{"compound": "MgRhP", "space_group": "P21/c", "system": "element: P, hole: whole", "method": "r²SCAN, with a whole hole", "first inflection point of the P K-edge with a full core hole [eV]": 2143.7, "full-core-hole first-peak position in P 1s XAS [eV]": 2145.8, "absorption cross-section at the first P K-edge peak with a full core hole [Mb]": 0.195, "energy of the strongest P K-edge peak (full core hole) [eV]": 2145.8}